* Ca5Zn4Ga (P4/mmm), (101) surface, 3.5 Å film: DFT-HSE06 workfunction 3.04 eV
* (010) Cu2ZnSnSeTe3 surface (Cm), 12.7 Å slab: DFT-PBEsol EA 4.38 eV
* Ag3SiF7 (Cm), point defect Pb_Ag (3-fold site), substitution level 1/9: DFT (LDA) (remark: doubtful: it includes the strain energy of another functional's geometry) ΔE_sub -1.80 eV
* In3Ga2AsSb4 (P1), point defect Mg_In (next to 1 As and 3 Sb), substitution level 1/9: DFT-PBEsol (remark: doubtful) ΔE_sub -0.07 eV
* VNbO4 (C2/m), (001) surface, 12.5 Å film: DFT-HSE06 IP 5.53 eV
* Au4Cu (C2/m), neutral point defect V_Cu, Au-rich environment, 30 atoms per supercell: r2SCAN+SOC energy of formation 0.45 eV
* filled skutterudite ThPt4Ge12, neutral point defect Th_i, calculated in a cell of 34 atoms: DFT-PBEsol DOS near E_F (about ±0.4 eV) 0.363 states/eV per atom
* TiRh6Al5 (Cmmm), (010) surface, 6.3 Å film: DFT (LDA) workfunction 5.06 eV
* Ni2CuAl4 (R3m), neutral point defect V_Al (site 1 of 4), calculated in a cell of 28 atoms: TM DOS near E_F (about ±0.4 eV) 0.518 states/eV per atom
* (11-20) MoZnInF6 surface (P312), 8.2 Å slab: DFT-HSE06 EA 2.93 eV
* USeTe (Pnma), neutral point defect V_U, pure-element reservoirs, 24-atom supercell: DFT (LDA) (remark: doubtful: it includes the strain energy of another functional's geometry) energy of formation 2.05 eV
* CaPd2Sn, (100) film, about 8 Å thick (on the ordered crystal's own axes), with Ge for the outermost Sn: HISS calculated band-gap energy 0.00 eV